DFT results

DFT (r2SCAN) gives Ga-site-doped GaN (P63mc, [Zr]/([Zr]+[Ga]) = 6.25%, N_Zr = 2.7×10²¹ cm⁻³) (periodic dopants in charge state q = 0, undoped lattice parameters from r2SCAN, w/o SOC) (remark: the same calculation in HSE06 missed its lab check; the band is ill-defined, so it's taken as rigid; dopant states pin the Fermi level, so the carrier count is an estimate) a Fermi level position with respect to the valence band edge (EF − Ev) of 3.978 eV and a doping-induced increase in optical bandgap of 1.889 eV.

DD-r2SCAN + one-dimensional multiphonon theory with HSE06 coupling predicts that Pt_{Si}-Se_{Si} in diamond cubic elemental silicon (spin magnetic moments of 1 and 2 μB in charge states +1 and 0, respectively) (remark: the spin is unsure; from an extrapolated curve; other routes probably dominate; such values missed their lab check badly, and real capture can be far faster) has a σn (direct multiphonon, 300 K, q = +1) of 1.5e-17 cm² and a hole trapping cross-section at room temperature, direct multiphonon mechanism, trap charge 0 before capture of 2.2e-21 cm².